When Co3RuSi8 in Pm-3m is calculated with DFT (PBEsol), the formation enthalpy is -0.50 eV/atom.
We ran PBE+D3(BJ) on the (010) face of MgCdZn2O4 in Cm (slab thickness = 6.7 Å) and found that its ionization potential is 5.76 eV.
When the (11-20) surface of hcp Al in P63/mmc (4.3 Å film) is calculated with DFT (PBE), the density of states N(E) averaged over approximately E_F ± 0.2 eV is 0.448 states/eV per atom.
When In2Bi in P-6m2 is calculated with DFT (PBE), the density of states N(E) averaged over approximately E_F ± 0.4 eV is 0.466 states/eV per atom.
When the (100) face of FePtNi in Imm2 (slab thickness = 4.0 Å) is calculated with DFT (PBE), the net magnetic moment μ is 1.44 μB per atom.
We ran MACE-MPA-0 (machine-learned potential) on the (001) face of α-PbF2 in Pnma (slab thickness = 7.6 Å) and found that its surface energy σ is 0.19 J/m^2.
When RhNi4 in Immm is calculated with MACE-MPA-0 (machine-learned potential), the bulk modulus K is 217 GPa.
We ran r2SCAN meta-GGA on the (010) face of GaAl2As3 in Imm2 (slab thickness = 12.2 Å) and found that its EA is 4.04 eV.